Simulation summary

Co2P2SeS [P21] | HSE06 (remark: doubtful: it includes the strain energy of another functional's geometry) | ΔH_mix relative to CoPS (P213) and CoPSe (P213): 14.59 meV per atom